{"compound": "Cd1 Rb2 Sb2 Sr1", "space_group": "P-4m2", "method": "DFT (PBEsol)", "hole effective mass mh* harmonically averaged over directions [m_e]": 0.714}
{"compound": "Ta5Mn4Ni", "space_group": "P4/mmm", "method": "r2SCAN meta-GGA", "bulk elastic modulus [GPa]": 247}